compound & system & theory & remark & computed mean energy of the second-lowest minority-spin impurity band in the gap above the valence band edge [eV] & computed onset of the second-lowest minority-spin impurity band within the bandgap above E$_{VBM}$ [eV] & computed upper edge of the second-lowest minority-channel impurity band within the gap, above the valence-band edge [eV] & occupation fraction of the 2nd-lowest minority-spin gap-state band [%] & share of the second-lowest minority-spin impurity band in the gap residing on C [%] & 2nd-lowest minority-spin in-gap IB weight on C's neighbors [%] \\
\hline
InAlP2 (P-4m2) with C on 12.5% of the In sites (1.4×10²¹ cm⁻³) & ordered alloy, periodic array of neutral dopants, at the undoped r2SCAN lattice, site symmetry m, no spin-orbit coupling & LAK on r2SCAN geometries & not checked against measurements; another form is close in energy, and other methods may prefer it & 2.17 & 1.83 & 2.38 & 0.0 & 14 & 26 \\